Simulation summary

Formula; Space group; Case; Functional; Remark; Result
amorphous InGaZnO4 (a-InGaZnO4); -; "Ga atom (bonded to 4 O; to 5 O without the defect; 3.88 Å from the defect) at interstitial H (charge -1; as H on metal; nearest metals Zn at 1.7 Å, Zn at 1.8 Å, In at 2.2 Å, Zn at 2.5 Å and In at 3.2 Å)"; r2SCAN meta-GGA; "such values missed their lab check; a learned potential made the glass; usually not the lowest form at this charge"; "NQCC C_Q for Ga-71 -22.9 MHz; EFG asymmetry parameter η 0.24"
4-atom copper nucleus on the clean monoclinic ZrO2(-111) surface; -; most stable structure located, not reacted with the substrate; r2SCAN+rVV10; this method missed its lab check; "energy per atom to break the cluster up completely into isolated adatoms on the surface 1.11 eV; binding energy of one atom to the rest of the adsorbed cluster, relative to an isolated adatom (positive if bound) 1.88 eV; formation energy per atom relative to the bulk metal 1.39 eV; energy released per atom on forming the adsorbed cluster from free gas-phase atoms (positive if exothermic) 2.74 eV; E_2 + E_2 − E_N (adsorbed clusters, N the total number of atoms) 1.10 eV"
BF3 adsorbate on Ru(0001); -; -; rev-vdW-DF2; this method missed its lab check; "energy of adsorption (negative = exothermic) -0.20 eV; reaction energy to form it from the gases HF, BH3 and H2 -4.35 eV"
indium-doped wurtzite Ga0.75Sc0.25N (16.7% of cation sites); -; relaxed lattice parameters and positions (zero stress), one Ga28Sc12In8N48 SQS, no configurational averaging; r2SCAN+rVV10; -; "average Bader charge per Ga atom 1.64 e; average Bader charge per In atom 1.55 e; average Bader charge per Sc atom 1.90 e; average Bader charge per N atom -1.69 e"
RuAl (ruthenium monoaluminide); Pm-3m, cubic; Ag diffusion via vacancies, substituting for Al, as a complex with a vacant Al site; r2SCAN meta-GGA; a structure wasn't relaxed in its final electronic state; "q_Bader(Ag) at the transition state -0.77 e; m_Ag at the TS 0.0 μB; V_rel (saddle point) 7.2 Å3; nearest silver-aluminum distance at the transition state 2.64 angstrom; nearest silver-ruthenium distance at the transition state 2.65 angstrom"
amorphous SiO2 with 4.1 OH per nm²; -; "reaction Ru(chd)(CO)3 → Ru(chd)(CO)2* + CO (Ru(chd)(CO)3 = tricarbonyl(1,3-cyclohexadiene)ruthenium) at a full inhibitor layer of bis(dimethylamino)dimethylsilane (bound by SiMe2(NMe2)2 + H* → SiC4H12N* + C2H7N; 2.1 per nm²), 1.45 nm² cell"; optB88-vdW//r2SCAN+rVV10; "not checked against measurements; one patch of a glass that a learned potential made; the slab has a lower form"; "energy of the transition state with respect to the separated reactants 1.27 eV; activation energy E_a referenced to the adsorbed state 2.27 eV; change in transition-state energy due to the inhibitor (inhibited − uninhibited, most favorable site on each) 0.69 eV; E(adsorbed products) − E(separated reactants) 0.97 eV; overall energy change of reaction from isolated reactants to isolated products 1.03 eV"
amorphous In-Zn oxide (In:Zn = 1:5); -; "Zn atom (bonded to 4 O; 3.43 Å from the defect) at an O vacancy holding one H (charge -1; as H on metal; the missing O was bonded to 3 In; nearest metals In at 2.1 Å, In at 2.1 Å, In at 2.3 Å, In at 3.5 Å and Zn at 3.5 Å)"; r2SCAN meta-GGA; "such values missed their lab check; a learned potential made the glass; it may ionize in a larger cell; metals trap two of the electrons, and in HSE06 such forms are almost never as stable as charge +1"; "zinc-67 quadrupolar coupling C_Q 29.2 MHz; EFG asymmetry parameter η 0.20"
pristine m-HfO2(001); -; ordered monolayer of the alcohol C12H26O (R-OH → RO* + H*, R = dodecyl, H* on a surface anion); BEEF-vdW on rev-vdW-DF2 geometries; "not checked against measurements; a small difference, which magnifies errors; at one density or more, includes a rearrangement of the surface"; reaction energy per additional molecule as coverage goes from 2.53 to 3.79 nm⁻² (negative if favourable) -1.8 eV